Calculated properties

Au on Si's site next to interstitial vanadium (V, which isn't a vacancy) in diamond cubic Si [Fd-3m] (charge +2, spin 1, about C2v symmetry) was studied in r²SCAN on HSE06 geometries, where its total gold spin population equals -0.09 electrons, its total silicon spin population equals 0.14 electrons and its total vanadium spin population equals 1.95 electrons.